DFT results

* Pb12O17 (P1): DFT (r2SCAN) mean atomic volume 17.8 Å^3/atom
* Ti<sub>3</sub>Cu<sub>2</sub>O<sub>7</sub> (P-1): hybrid DFT (HSE06) calculated band gap 2.41 eV
* AlAuPt<sub>2</sub> (Pmma), (0 0 1) face: DFT (r2SCAN) E<sub>ads</sub>(F) from r2SCAN 0.71 eV
* Rh<sub>2</sub>Sr<sub>3</sub>O<sub>9</sub> (R-3c): DFT (r2SCAN) net magnetic moment μ 0.00 Bohr magnetons per atom